DFT results

Compound  Case  Method  Remark  Elastic constant C44 [GPa]  Elastic constant C55 [GPa]  Elastic constant C66 [GPa]
polar Pca2₁ phase of HfO₂ with 6.25 cat.% Y and 6.25 cat.% V  fully relaxed, one Hf₂₈Y₂V₂O₆₄ special quasirandom structure (SQS), single-domain, x_1 along the long axis and x_3 along P, with P referenced to fluorite  r2SCAN  not checked against measurements  75  57  95
La,H-codoped polar orthorhombic Hf₀.₅Zr₀.₅O₂ (Pca2₁) with La on 6.25% of cation sites and H on 3.12% of anion sites  fully relaxed, one Hf₁₅Zr₁₅La₂O₆₂H₂ special quasirandom structure (SQS), single-domain, x_1 along the long axis and x_3 along P, with P referenced to fluorite  LDA  not checked against measurements  89  89  122
polar orthorhombic Hf₀.₇₅Zr₀.₂₅O₂ (space group 29) with cation-site Sc at 12.5% and compensating O vacancies on 3.12% of the O sublattice  fully relaxed, one Hf₂₁Zr₇Sc₄O₆₂ special quasirandom structure (SQS), single-domain, x_1 along the long axis and x_3 along P, with P referenced to fluorite  PBEsol  not checked against measurements  66  59  90